[PBEsol] RhZnSn (space group F4̄3m): bulk modulus K = 123 GPa
[PET-OMat-S (machine-learned potential)] ScIn₃S₆ (space group P2₁/m): bulk modulus K = 57 GPa
[PET-MAD-S 1.6 (machine-learned potential)] Ga4Se3STe2 (space group Cm): bulk modulus K = 27 GPa
[rev-vdW-DF2] InGa₃Se₃S (space group Pm): bulk modulus K = 29 GPa
[PBEsol] Zn₃Se₂Te (space group P6₃mc): bulk modulus K = 59 GPa
[r²SCAN] Cu₂HPS₄ (space group P1): bulk modulus K = 50 GPa
[r²SCAN] La₄PSe₃ (space group I4/mmm): bulk modulus K = 74 GPa
[PET-OMat-S (machine-learned potential)] Mo₂CoNi₂Si₄ (space group Imm2): bulk modulus K = 170 GPa
[PET-OMAD-S (machine-learned potential)] TiNbAl₃Pt₃ (space group Pmm2): bulk modulus K = 165 GPa
[PBEsol] FePt₂Ni₆ (space group C2/m): bulk modulus K = 236 GPa
[PBEsol] CsPbAs (space group R3m) (remark: doubtful: it relaxed to a cell whose proportions differ from the given one's by over 8%): bulk modulus K = 22 GPa
[PET-OMat-S (machine-learned potential)] WPd₂ (space group Immm): bulk modulus K = 219 GPa
[PBEsol] Li6TaNbO8 (space group Pm): bulk modulus K = 54 GPa
[PBEsol] PdIn2 (space group Fddd): bulk modulus K = 97 GPa
[r²SCAN] LaLu5IrTe2 (space group Amm2): bulk modulus K = 60 GPa
[PBEsol] Ir₅ZnAl₄ (space group P4/mmm): bulk modulus K = 245 GPa
[PET-OMAD-S (machine-learned potential)] MgV4GaC2 (space group P-6m2): bulk modulus K = 138 GPa
[MACE-MPA-0 (machine-learned potential)] MoZr₂N₃ (space group P2₁/m): bulk modulus K = 261 GPa
[PBEsol] ZrTiCu (space group P4/nmm): bulk modulus K = 125 GPa
[PET-OMat-S (machine-learned potential)] Cs₂GeBr₅I (space group I4mm): bulk modulus K = 8 GPa
[SOGGA] Ti₄SiN₃ (space group P6₃/mmc): bulk modulus K = 239 GPa
[r²SCAN] Mn2Fe5Co (space group I4mm) (remark: doubtful): bulk modulus K = 150 GPa
[PBEsol] PtNi2Si3 (space group R3m): bulk modulus K = 178 GPa
[PBEsol] YRuIrSi₂ (space group I4̄m2): bulk modulus K = 179 GPa
[PET-OMat-S (machine-learned potential)] Pd₂Au₃CuSn₆ (space group P3̄m1): bulk modulus K = 79 GPa
[GFN1-xTB (tight binding)] Si₇C₄Ge₃ (space group R3): bulk modulus K = 129 GPa
[PBEsol] In₂AuCoSb₂ (space group R3̄m): bulk modulus K = 89 GPa
[PBEsol] K2CrOF5 (space group Cmcm): bulk modulus K = 19 GPa
[MACE-MPA-0 (machine-learned potential)] Y₇Pt₂Se₂ (space group Imm2): bulk modulus K = 69 GPa
[GFN1-xTB (tight binding)] wurtzite InP (space group P63mc): bulk modulus K = 68 GPa; vs expt.: InP (F-43m): bulk modulus 72.47 GPa
[PBEsol] Cu₄Sn₃Pb₅ (space group P4̄3m): bulk modulus K = 63 GPa
[PET-MAD-S 1.6+D3(BJ) (machine-learned potential)] Po₆Bi₅AsSe₃ (space group Cm): bulk modulus K = 31 GPa